Simulation summary

HISS gives N on Si's site near the interface of pseudomorphic Si0.75Ge0.25 on Si(001) (0.3 Å into the Si0.75Ge0.25 from interface 1, at a site bonded to 1 Ge + 3 Si) (remark: one site in one model; the same calculation in HSE06 missed its lab check) a transition level above valence band of Si0.75Ge0.25 (+1/0) of 0.12 eV and a transition level above valence band of Si0.75Ge0.25 (0/-1) of 0.84 eV.
TASK gives a V_Ge center in the near-interface region of SiO$_{2}$-on-Si$_{0.75}$Ge$_{0.25}$(001) with Si$_{0.75}$Ge$_{0.25}$ strained in plane to Si (6.1 Å into the Si0.75Ge0.25 from interface 2, at a site bonded to 1 Ge + 3 Si) (remark: one site in one model; one charge is only metastable; a nearby site is lower; a lower state of another sort isn't counted; the same calculation in HSE06 missed its lab check) a transition level above valence band of Si0.75Ge0.25 (+1/0) of -0.22 eV.